Computed values

Within DFT-r2SCAN, CoPd2Pt2Ni4 (space group Imm2) is found to have a crystallographic density Dx of 12.82 g cm⁻³, a mean NN distance of 2.557 Å, an a-axis lattice constant of 3.691 Å, a lattice parameter b of 7.930 Å, a cell length c of 7.933 Å and an average distance between Pt and its 12 nearest neighbours of 2.643 Å.